Calculated properties

Co4Ni5 (I4/mmm), (001) surface, 3.5 Å film
functional: PBEsol
surface energy: 2.75 J/m2

Ba2AuN (R-3m), (11-20) facet, 14.0 Å film
functional: PBEsol
surface energy: 0.50 J/m2

Cu3Si2 (R-3m), (0001) facet, 9.8 Å film
functional: N12
remark: doubtful: it includes the strain energy of another functional's geometry
surface energy: 1.66 J/m2

Ca4GeS5 (I4), (100) facet, 4.4 Å film
functional: PBEsol
surface energy: 0.64 J/m2

In3Ga2P2As3 (Cm), (010) facet, 6.2 Å film
functional: r2SCAN+D3(BJ)-ATM
surface energy: 0.80 J/m2

MoIr2 (Cmcm), (001) facet, 10.9 Å film
functional: r2SCAN
surface energy: 2.84 J/m2

CaBi2O4 (C2/m), (001) surface, 18.3 Å film
functional: PBEsol+D3(BJ)
remark: doubtful: it includes the strain energy of another functional's geometry
surface energy: 0.51 J/m2

La2Al2Se (R-3m), (11-20) facet, 8.7 Å film
functional: r2SCAN+D4
remark: doubtful: it includes the strain energy of another functional's geometry
surface energy: 1.25 J/m2

TaCrAlC (P-6m2), (11-20) facet, 7.4 Å film
functional: r2SCAN+rVV10
surface energy: 2.85 J/m2

La3In2Ga2 (C2/m), (010) facet, 10.4 Å film
functional: optB88-vdW
remark: doubtful: it includes the strain energy of another functional's geometry
surface energy: 1.03 J/m2

TiPt5 (Cmmm), (100) facet, 9.7 Å film
functional: HISS
remark: doubtful: it includes the strain energy of another functional's geometry
surface energy: 2.39 J/m2

VNi2Ga (Fm-3m), (110) facet, 8.1 Å film
functional: PET-OMat-S (machine-learned potential)
surface energy: 1.76 J/m2

SrMgAgSn2 (I-4m2), (100) facet, 13.8 Å film
functional: PET-OMAD-S (machine-learned potential)
surface energy: 0.73 J/m2

TiAuAl (P-6m2), (11-20) surface, 6.5 Å film
functional: r2SCAN
surface energy: 1.79 J/m2

Sc2ZnGa (Fm-3m), (110) facet, 4.7 Å film
functional: PBEsol
surface energy: 1.46 J/m2

Sc5BiTe4 (Immm), (010) facet, 5.8 Å film
functional: SevenNet-l3i5 (machine-learned potential)
surface energy: 0.21 J/m2

Ba2LaO3 (Immm), (010) facet, 10.6 Å film
functional: r2SCAN
surface energy: 0.41 J/m2

Mg2Pd4In3 (P-3m1), (11-20) facet, 9.1 Å film
functional: HSE06
remark: doubtful: it includes the strain energy of another functional's geometry
surface energy: 0.90 J/m2

Mg2Zn3Te5 (I-4m2), (100) surface, 4.4 Å film
functional: PBEsol
surface energy: 0.29 J/m2

ScCuIn (P-62m), (10-10) facet, 6.3 Å film
functional: r2SCAN
surface energy: 1.58 J/m2

InGa2P3 (C2), (100) facet, 5.9 Å film
functional: WC
remark: doubtful: it includes the strain energy of another functional's geometry
surface energy: 0.88 J/m2

RuRh3 (I4/mmm), (100) facet, 7.5 Å film
functional: PET-OMAD-S (machine-learned potential)
surface energy: 2.75 J/m2

Zr4RuRh (P4/mmm), (101) facet, 15.6 Å film
functional: LDA
remark: doubtful: it includes the strain energy of another functional's geometry
surface energy: 2.18 J/m2

CaScZnGa (F-43m), (110) surface, 4.9 Å film
functional: r2SCAN
surface energy: 0.73 J/m2